Simulation summary

| formula | system | theory | remark | result |
|---|---|---|---|---|
| V_O defect in amorphous InGaZnO4 with a low density of 5.53 g/cm³ | 168-atom supercell, sample 8 | HSE06 (relaxed in HSE06) + transition-state theory with r2SCAN prefactors | a learned potential made the glass; not checked against measurements | log D (base 10, D in cm²/s) for the +2 charge state at 100 °C -19.1; log D (base 10, D in cm²/s) for the +2 charge state at 200 °C -15.6; log D (base 10, D in cm²/s) for the +2 charge state at 300 °C -13.4; log D (base 10, D in cm²/s) for the +2 charge state at 400 °C -11.8 |
| oxygen vacancy in amorphous In–Ga–Zn–O (In:Ga:Zn = 5:1:3) | 168-atom supercell, sample 4 | DD-PBE0 + transition-state theory with r2SCAN prefactors | a learned potential made the glass; not checked against measurements; corrected for the glass's own relaxation | log D (base 10, D in cm²/s) for the +2 charge state at 100 °C -24.6; log D (base 10, D in cm²/s) for the +2 charge state at 200 °C -19.6; log D (base 10, D in cm²/s) for the +2 charge state at 300 °C -16.4; log D (base 10, D in cm²/s) for the +2 charge state at 400 °C -14.2 |
| oxygen vacancy in amorphous In–Ga–Zn–O (In:Ga:Zn = 1:3:2) | 168-atom supercell, sample 3 | HSE06 + transition-state theory with r2SCAN prefactors | a learned potential made the glass; not checked against measurements | trap-limited defect diffusivity at 100 °C as log10(D in cm²/s), E_F at the CBM, trapping in charge state 0 -26.2; trap-limited defect diffusivity at 200 °C as log10(D in cm²/s), E_F at the CBM, trapping in charge state 0 -20.9; trap-limited defect diffusivity at 300 °C as log10(D in cm²/s), E_F at the CBM, trapping in charge state 0 -17.4; trap-limited defect diffusivity at 400 °C as log10(D in cm²/s), E_F at the CBM, trapping in charge state 0 -15.0 |
| interstitial H in non-crystalline In-Ga oxide of metal ratio In:Ga = 2:1 | mean of the samples | HISS + transition-state theory with r2SCAN prefactors | a learned potential made the glass; the activation energy is too high, to judge by measurements | log D (base 10, D in cm²/s) for the +1 charge state at 100 °C -20.0; log D (base 10, D in cm²/s) for the +1 charge state at 200 °C -15.9; log D (base 10, D in cm²/s) for the +1 charge state at 300 °C -13.3; log D (base 10, D in cm²/s) for the +1 charge state at 400 °C -11.5 |
| interstitial H in non-crystalline In-Ga oxide of metal ratio In:Ga = 1:5 | 180-atom supercell, sample 4 | HSE06 + transition-state theory with r2SCAN prefactors | a learned potential made the glass; the activation energy is too high, to judge by measurements | trap-limited defect diffusivity at 100 °C as log10(D in cm²/s), E_F at the CBM, trapping in charge state -1 -19.3; trap-limited defect diffusivity at 200 °C as log10(D in cm²/s), E_F at the CBM, trapping in charge state -1 -15.5; trap-limited defect diffusivity at 300 °C as log10(D in cm²/s), E_F at the CBM, trapping in charge state -1 -13.0; trap-limited defect diffusivity at 400 °C as log10(D in cm²/s), E_F at the CBM, trapping in charge state -1 -11.2 |
| interstitial H in non-crystalline In-Ga oxide of metal ratio In:Ga = 1:2 | 180-atom supercell, sample 2 | r2SCAN + transition-state theory | a learned potential made the glass; the activation energy is too high, to judge by measurements | trap-limited defect diffusivity at 100 °C as log10(D in cm²/s), E_F at the CBM, trapping in charge state -1 -18.5; trap-limited defect diffusivity at 200 °C as log10(D in cm²/s), E_F at the CBM, trapping in charge state -1 -14.9; trap-limited defect diffusivity at 300 °C as log10(D in cm²/s), E_F at the CBM, trapping in charge state -1 -12.6; trap-limited defect diffusivity at 400 °C as log10(D in cm²/s), E_F at the CBM, trapping in charge state -1 -10.9 |
| an O vacancy in amorphous In-Ga oxide (In:Ga = 1:1) | 180-atom sample no. 6 | HISS + transition-state theory with r2SCAN prefactors | a learned potential made the glass; not checked against measurements | log D (base 10, D in cm²/s) for the +2 charge state at 100 °C -23.4; log D (base 10, D in cm²/s) for the +2 charge state at 200 °C -18.7; log D (base 10, D in cm²/s) for the +2 charge state at 300 °C -15.6; log D (base 10, D in cm²/s) for the +2 charge state at 400 °C -13.4 |
| oxygen vacancy in amorphous In–Ga–Zn–O (In:Ga:Zn = 1:2:1) | mean of the samples | HSE06 + transition-state theory with r2SCAN prefactors | a learned potential made the glass; not checked against measurements | log D (base 10, D in cm²/s) for the +2 charge state at 100 °C -22.1; log D (base 10, D in cm²/s) for the +2 charge state at 200 °C -17.8; log D (base 10, D in cm²/s) for the +2 charge state at 300 °C -15.0; log D (base 10, D in cm²/s) for the +2 charge state at 400 °C -13.0 |
| an O vacancy in amorphous Ga2O3 | 180-atom sample no. 5 | DD-PBE0 + transition-state theory with r2SCAN prefactors | a learned potential made the glass; not checked against measurements | log D (base 10, D in cm²/s) for the +2 charge state at 100 °C -29.6; log D (base 10, D in cm²/s) for the +2 charge state at 200 °C -23.4; log D (base 10, D in cm²/s) for the +2 charge state at 300 °C -19.4; log D (base 10, D in cm²/s) for the +2 charge state at 400 °C -16.5 |
| an O vacancy in amorphous In-Zn oxide (In:Zn = 1:1) | 162-atom sample no. 1 | r2SCAN + transition-state theory | a learned potential made the glass; not checked against measurements; corrected for the glass's own relaxation | log D (base 10, D in cm²/s) for the +2 charge state at 100 °C -15.4; log D (base 10, D in cm²/s) for the +2 charge state at 200 °C -12.6; log D (base 10, D in cm²/s) for the +2 charge state at 300 °C -10.8; log D (base 10, D in cm²/s) for the +2 charge state at 400 °C -9.5 |
| H_i in a-In-Ga-Zn-O (In:Ga:Zn = 2:1:1) | 171-atom supercell, sample 6 | HSE06 (relaxed in HSE06) + transition-state theory with r2SCAN prefactors | a learned potential made the glass; the activation energy is too high, to judge by measurements | log D (base 10, D in cm²/s) for the +1 charge state at 100 °C -17.7; log D (base 10, D in cm²/s) for the +1 charge state at 200 °C -14.3; log D (base 10, D in cm²/s) for the +1 charge state at 300 °C -12.2; log D (base 10, D in cm²/s) for the +1 charge state at 400 °C -10.7 |
| oxygen vacancy in amorphous In–Ga–Zn–O (In:Ga:Zn = 1:1:4) | 156-atom supercell, sample 4 | r2SCAN + transition-state theory | a learned potential made the glass; not checked against measurements | trap-limited defect diffusivity at 100 °C as log10(D in cm²/s), E_F at the CBM, trapping in charge state 0 -20.3; trap-limited defect diffusivity at 200 °C as log10(D in cm²/s), E_F at the CBM, trapping in charge state 0 -16.2; trap-limited defect diffusivity at 300 °C as log10(D in cm²/s), E_F at the CBM, trapping in charge state 0 -13.4; trap-limited defect diffusivity at 400 °C as log10(D in cm²/s), E_F at the CBM, trapping in charge state 0 -11.4 |